Computed values

Al2MoO6 (P4_2/mnm), hole transport
functional: HSE06 + SOC
thermopower S with 1e+18 carriers/cm³ at 600 K: 649 μV K⁻¹
thermopower S with 1e+19 carriers/cm³ at 600 K: 451 μV K⁻¹
thermopower S with 1e+20 carriers/cm³ at 600 K: 257 μV K⁻¹
thermopower S with 1e+21 carriers/cm³ at 600 K: 91 μV K⁻¹

Ca3LaRhO6 (R-3c), holes
functional: r²SCAN + SOC
thermopower S with 1e+18 carriers/cm³ at 600 K: 776 μV K⁻¹
thermopower S with 1e+19 carriers/cm³ at 600 K: 578 μV K⁻¹
thermopower S with 1e+20 carriers/cm³ at 600 K: 379 μV K⁻¹
thermopower S with 1e+21 carriers/cm³ at 600 K: 181 μV K⁻¹

Ag2S5Sr2Zr (C2/m), hole transport
functional: r²SCAN + SOC
remark: The undoped crystal's own electrons and holes change the coefficient by 10 μV/K or more up to 10¹⁸ per cm³ at 600 K and up to 10¹⁹ at 900 K, and the second set's often at heavier doping and lower temperature too. Those values, of which some even have their sign reversed, hang on the gap, and on giving electrons and holes the same relaxation time. r2SCAN usually makes a gap too narrow. HSE06 gives these bands a gap of 1.16 eV
thermopower S with 1e+18 carriers/cm³ at 600 K: 505 μV K⁻¹
thermopower S with 1e+19 carriers/cm³ at 600 K: 357 μV K⁻¹
thermopower S with 1e+20 carriers/cm³ at 600 K: 176 μV K⁻¹
thermopower S with 1e+21 carriers/cm³ at 600 K: 63 μV K⁻¹

AgO8W2Y (C2/m), n-type carriers
functional: r²SCAN + SOC
thermopower S with 1e+18 carriers/cm³ at 600 K: -761 μV K⁻¹
thermopower S with 1e+19 carriers/cm³ at 600 K: -562 μV K⁻¹
thermopower S with 1e+20 carriers/cm³ at 600 K: -364 μV K⁻¹
thermopower S with 1e+21 carriers/cm³ at 600 K: -162 μV K⁻¹

Zn2TiO4 (dizinc titanate) (Fd-3m), hole transport
functional: r²SCAN + SOC
thermopower S with 1e+18 carriers/cm³ at 600 K: 776 μV K⁻¹
thermopower S with 1e+19 carriers/cm³ at 600 K: 578 μV K⁻¹
thermopower S with 1e+20 carriers/cm³ at 600 K: 382 μV K⁻¹
thermopower S with 1e+21 carriers/cm³ at 600 K: 204 μV K⁻¹

As4Hf2Pd4Ti (Pm), hole transport
functional: r²SCAN + SOC
remark: The undoped crystal's own electrons and holes change the coefficient by 10 μV/K or more up to 10²⁰ per cm³ at 300 K, up to 10²¹ at 600 K and up to 10²¹ at 900 K, and the second set's often at heavier doping and lower temperature too. Those values hang on the overlap, and on giving electrons and holes the same relaxation time. r2SCAN can close a real gap. HSE06 gives these bands no gap
thermopower S with 1e+18 carriers/cm³ at 600 K: 21 μV K⁻¹
thermopower S with 1e+19 carriers/cm³ at 600 K: 22 μV K⁻¹
thermopower S with 1e+20 carriers/cm³ at 600 K: 34 μV K⁻¹
thermopower S with 1e+21 carriers/cm³ at 600 K: 56 μV K⁻¹

Br6Na3Sm (R-3), hole transport
functional: HSE06
thermopower S with 1e+18 carriers/cm³ at 600 K: 809 μV K⁻¹
thermopower S with 1e+19 carriers/cm³ at 600 K: 611 μV K⁻¹
thermopower S with 1e+20 carriers/cm³ at 600 K: 412 μV K⁻¹
thermopower S with 1e+21 carriers/cm³ at 600 K: 217 μV K⁻¹

Ga2SnSe4 (Cccm), holes
functional: HSE06 + SOC
thermopower S with 1e+18 carriers/cm³ at 600 K: 556 μV K⁻¹
thermopower S with 1e+19 carriers/cm³ at 600 K: 360 μV K⁻¹
thermopower S with 1e+20 carriers/cm³ at 600 K: 185 μV K⁻¹
thermopower S with 1e+21 carriers/cm³ at 600 K: 59 μV K⁻¹

ordered W0.75Mo0.25Te1.5Se0.5 (P3m1), n-type carriers
functional: r²SCAN + SOC
remark: The undoped crystal's own electrons and holes change the coefficient by 10 μV/K or more up to 10¹⁸ per cm³ at 300 K, up to 10¹⁹ at 600 K and up to 10²⁰ at 900 K, and the second set's often at heavier doping and lower temperature too. Those values hang on the gap, and on giving electrons and holes the same relaxation time. r2SCAN usually makes a gap too narrow. HSE06 gives these bands a gap of 0.30 eV
thermopower S with 1e+18 carriers/cm³ at 600 K: -54 μV K⁻¹
thermopower S with 1e+19 carriers/cm³ at 600 K: -123 μV K⁻¹
thermopower S with 1e+20 carriers/cm³ at 600 K: -109 μV K⁻¹

Cd3Na2O14P4 (P-1), n-type carriers
functional: r²SCAN + SOC
thermopower S with 1e+18 carriers/cm³ at 600 K: -487 μV K⁻¹
thermopower S with 1e+19 carriers/cm³ at 600 K: -291 μV K⁻¹
thermopower S with 1e+20 carriers/cm³ at 600 K: -119 μV K⁻¹

CuGa5S8 (P-42m), n-type carriers
functional: HSE06 + SOC
thermopower S with 1e+18 carriers/cm³ at 600 K: -410 μV K⁻¹
thermopower S with 1e+19 carriers/cm³ at 600 K: -223 μV K⁻¹
thermopower S with 1e+20 carriers/cm³ at 600 K: -110 μV K⁻¹

Mg2TeSe (Cm), electrons
functional: HSE06 + SOC
thermopower S with 1e+18 carriers/cm³ at 600 K: -380 μV K⁻¹
thermopower S with 1e+19 carriers/cm³ at 600 K: -193 μV K⁻¹
thermopower S with 1e+20 carriers/cm³ at 600 K: -74 μV K⁻¹

(NH4)2SrFe(CN)6 (P2_1/c), hole transport
functional: r²SCAN + SOC
remark: The holes are so heavy that they may hop rather than move in bands, which the calculation assumes
thermopower S with 1e+18 carriers/cm³ at 600 K: 818 μV K⁻¹
thermopower S with 1e+19 carriers/cm³ at 600 K: 619 μV K⁻¹
thermopower S with 1e+20 carriers/cm³ at 600 K: 421 μV K⁻¹
thermopower S with 1e+21 carriers/cm³ at 600 K: 221 μV K⁻¹

B (elemental boron) (Pnnm), n-type carriers
functional: r²SCAN + SOC
thermopower S with 1e+18 carriers/cm³ at 600 K: -656 μV K⁻¹
thermopower S with 1e+19 carriers/cm³ at 600 K: -458 μV K⁻¹
thermopower S with 1e+20 carriers/cm³ at 600 K: -264 μV K⁻¹
thermopower S with 1e+21 carriers/cm³ at 600 K: -96 μV K⁻¹

Mo2O9Zn3 (P2_1/m), hole transport
functional: r²SCAN + SOC
thermopower S with 1e+18 carriers/cm³ at 600 K: 704 μV K⁻¹
thermopower S with 1e+19 carriers/cm³ at 600 K: 506 μV K⁻¹
thermopower S with 1e+20 carriers/cm³ at 600 K: 308 μV K⁻¹
thermopower S with 1e+21 carriers/cm³ at 600 K: 118 μV K⁻¹

SrZr(BO3)2 (R-3), electrons
functional: HSE06 + SOC
thermopower S with 1e+18 carriers/cm³ at 600 K: -771 μV K⁻¹
thermopower S with 1e+19 carriers/cm³ at 600 K: -573 μV K⁻¹
thermopower S with 1e+20 carriers/cm³ at 600 K: -375 μV K⁻¹
thermopower S with 1e+21 carriers/cm³ at 600 K: -182 μV K⁻¹